Calculated properties

We ran MACE-MPA-0 (machine-learned potential) on tetragonal BaNi₂Si₂N (space group #139) and found that its energy of formation is -0.72 eV/atom. We ran r2SCAN+D3(BJ)+SOC on rhombohedral In₄GaN₂Sb₃ (space group #160) (remark: doubtful: it includes the strain energy of another functional's geometry) and found that its energy of formation is 0.15 eV/atom. We ran LAK on cubic NaLi₃TiS₄ (space group #215) and found that its energy of formation is -1.54 eV/atom. When orthorhombic LiAlSi₂O₆ (space group #21) is calculated with DFT (LDA) (remark: doubtful: it includes the strain energy of another functional's geometry), the energy of formation is -3.04 eV/atom. In experiments on LiAlSi2O6 (α spodumene, C2/c), the formation enthalpy is -3.166 eV/atom (298 K). When tetragonal Hf₄NiGe (space group #97) is calculated with DFT-HSE06 (remark: doubtful: it includes the strain energy of another functional's geometry), the energy of formation is -0.45 eV/atom. We ran DFT-PBEsol on rhombohedral Ga₂B₂P₃Sb (space group #160) and found that its energy of formation is -0.09 eV/atom. We ran DFT-HSE06 on tetragonal Zr₂Ta₂Pt (space group #139) (remark: doubtful: it includes the strain energy of another functional's geometry) and found that its energy of formation is -0.46 eV/atom. We ran DFT-r2SCAN on monoclinic K₂HgBrCl₃ (space group #8) and found that its energy of formation is -1.58 eV/atom. When monoclinic Sr₂YAlAg₂Se₆ (space group #8) is calculated with SevenNet-l3i5 (machine-learned potential), the energy of formation is -1.24 eV/atom. We ran MACE-MPA-0 (machine-learned potential) on monoclinic ordered Mg₀.₂₅Zn₀.₂₅Cd₀.₅Te₀.₅Se₀.₅ (space group #8) and found that its energy of formation is -0.67 eV/atom. When cubic MgZrRuRh (space group #216) is calculated with DFT-PBEsol, the energy of formation is -0.52 eV/atom. We ran SevenNet-0 (machine-learned potential) on LaRh2AsP (space group I4mm) (remark: doubtful: it relaxed to a cell whose proportions differ from the given one's by over 8%) and found that its energy of formation is -1.04 eV/atom.